Compound & Case & Functional & Remark & Smallest-magnitude principal value of the ²⁹Si hyperfine tensor [MHz] & ²⁹Si principal hyperfine coupling constant (intermediate in magnitude) [MHz] & ²⁹Si principal hyperfine coupling constant of largest magnitude [MHz] \\
\hline
Si & (Zn_Si + As_Si) complex, charge +1, spin 1, about C3v symmetry, nucleus: Si with 4 Si at 2.35 to 2.36 Å, 5.95 Å from the atom with the most spin, mean of 3 alike & HSE06 & the ground state is unsure; probably depends on the cell's size; the isotropic part lacks core polarization & -1.19 & -1.35 & -6.81 \\